DFT results

trigonal CrMgTeO₆ (P312, trigonal) was studied in mBEEF, where its cell volume per atom equals 11 Å³ per atom.
monoclinic La₂SrF₈ (C2/m, monoclinic) was studied in WC (remark: doubtful: it includes the strain energy of another functional's geometry), where its formation energy equals -4.0 eV/atom.
trigonal Zn₃HgCd₂O₆ (P3m1, trigonal) was studied in CAM-B3LYP, where its calculated minimum direct energy gap equals 3.326 eV.
Within DFT (LDA), orthorhombic AgCd₃Ba₂Ge₄ (C222, orthorhombic) (remark: doubtful) is found to have an electronic DOS in a window of about ±0.2 eV centered on the Fermi energy of 0.203 states/eV per atom.